Simulation summary

Calculations on CN$_3$Ta$_2$V$_2$ [Pm] with r²SCAN yield a λ$_{ep}$ of 0.382 and an electron mean free path λ (300 K) of 3.912 nm.